DFT (PBEsol) run on (110)-oriented FeNiB surface [Fmmm], 5.3 Å film finished: density of states within about 0.2 eV of the Fermi energy = 0.723 states/eV per atom, near-E_F spin polarization = -41.49 %
DFT (PBE) run on La₃Sc [P6₃/mmc] finished: density of states within about 0.2 eV of the Fermi energy = 1.422 states/eV per atom
DFT (PBE) run on (101̄0)-oriented AgNiSn₂ surface [P3̄m1], 3.6 Å film (remark: doubtful: the k-mesh, or the interpolation on it, may be too coarse) finished: density of states within about 0.2 eV of the Fermi energy = 0.673 states/eV per atom
r²SCAN+D3(BJ) run on ZnSiCS [R3m], freestanding sheet, 3 layers finished: density of states within about 0.2 eV of the Fermi energy = 0.177 states/eV per atom
DFT (r2SCAN) run on SnCu, slab model of the (101̄0) surface, about 7 Å thick finished: density of states within about 0.2 eV of the Fermi energy = 0.499 states/eV per atom
DFT (PBEsol) run on (100)-oriented D022 tantalum trialuminide surface [I4/mmm], 7.7 Å film finished: density of states within about 0.2 eV of the Fermi energy = 0.523 states/eV per atom
DFT (PBE) run on NiSi2 [Fm-3m] finished: density of states within about 0.2 eV of the Fermi energy = 0.291 states/eV per atom, average Fermi velocity = 6.640 10⁵ m/s
DFT (r2SCAN) run on lanthanum hexaboride [Pm3̄m] finished: density of states within about 0.2 eV of the Fermi energy = 0.123 states/eV per atom
LDA (VWN) run on niobium diselenide [P6₃/mmc] finished: density of states within about 0.2 eV of the Fermi energy = 0.924 states/eV per atom
DFT (PBE) run on Ta2VC3 [Immm], (100) surface, 9.2 Å film finished: density of states within about 0.2 eV of the Fermi energy = 0.475 states/eV per atom
DFT (PBE) run on HfZrCN [R3m] finished: density of states within about 0.2 eV of the Fermi energy = 0.238 states/eV per atom, average Fermi velocity = 8.643 10⁵ m/s
DFT (PBEsol) run on (110)-oriented TiTaRu₂ surface [P4/mmm], 6.5 Å film finished: density of states within about 0.2 eV of the Fermi energy = 0.781 states/eV per atom
rSCAN run on HfSeTe [P3m1], sheet, 2 layers finished: density of states within about 0.2 eV of the Fermi energy = 0.143 states/eV per atom
DFT (LDA) run on Zr2TiN3 [P-3m1], (10-10) surface, 10.9 Å film finished: density of states within about 0.2 eV of the Fermi energy = 0.428 states/eV per atom
DFT (PBEsol) run on (100)-oriented TiTaGe₂Si₂ surface [C2], 4.3 Å film finished: density of states within about 0.2 eV of the Fermi energy = 0.425 states/eV per atom
DFT (LDA) run on Ti2CoCu [P21/m], (010) surface, 6.0 Å film finished: density of states within about 0.2 eV of the Fermi energy = 0.861 states/eV per atom